First-principles data

We ran r²SCAN on NiGaSn (space group P4/nmm) and found that its bulk modulus is 101 GPa. When CsLaSi2Te2O12 (space group P-3) is calculated with GGA-PBEsol, the bulk modulus is 85 GPa. We ran r²SCAN on Ho5Tm3Ir2Al2 (space group F-43m) and found that its bulk modulus is 75 GPa. We ran r²SCAN on SrMg3Hf4O12 (space group R3) and found that its bulk modulus is 167 GPa. When HfTi2SbN2 (space group P63/mmc) is calculated with GGA-PBEsol, the bulk modulus is 189 GPa. When NaCaAlGeO5 (space group P21) is calculated with r²SCAN, the bulk modulus is 105 GPa. When LaSn (space group I41/amd) is calculated with r²SCAN, the bulk modulus is 58 GPa. We ran r²SCAN on Cs3ReO5 (space group Cmcm) and found that its bulk modulus is 32 GPa. We ran r2SCAN+rVV10 on Ag2HfI2Cl4 (space group P2/c) and found that its bulk modulus is 13 GPa. When Hf6Zr7AsN12 (space group P-6m2) is calculated with GGA-PBEsol, the bulk modulus is 255 GPa. We ran r2SCAN+U on Ca2Ti5O9 (space group P-1) and found that its bulk modulus is 167 GPa. We ran GGA-PBEsol on NaLi2Sc4W3Mo2Co2 (space group P4/mmm) and found that its bulk modulus is 61 GPa. When Sc2Zr3ZnSb3 (space group P63/mcm) is calculated with r2SCAN+rVV10, the bulk modulus is 109 GPa. When LiPd2Al (space group I4/mmm) is calculated with r2SCAN+rVV10, the bulk modulus is 137 GPa. When Mn2RuAg (space group P4/nmm) is calculated with r²SCAN, the bulk modulus is 120 GPa. We ran r2SCAN+rVV10 on YInS2 (space group C2) and found that its bulk modulus is 40 GPa.